DFT results

When ordered Sr2Al2.5Ga0.5 (No. 38) is calculated with r²SCAN, the Debye temperature derived from elastic moduli is 307.9 K.
When In(Zn) in PbCd2ZnSe4 (lead cadmium zinc selenide) (No. 8) (1 in 4) is calculated with HSE06, the calculated ε(lowest unoccupied) − ε(highest occupied) is 0.000 eV.
We ran r²SCAN on LaB4C4 (No. 187) and found that its near-Fermi-level density of states (DOS, window half-width ≈ 0.4 eV) is 0.326 states/eV per atom.
When the Er-Ru-Au-Sn compound Er2RuAu3Sn2 (No. 115) is calculated with r²SCAN, the formation energy is -0.5 eV per atom.